First-principles data

Q: What does HSE give for AlBN2 (space group No. 187)?
A: The calculated smallest direct gap is 3.672 eV.

Task: estimate the PBE0@PBE result for a sheet of TlI (+1.5% biaxial strain in its plane).
Answer: calculated smallest direct gap 4.269 eV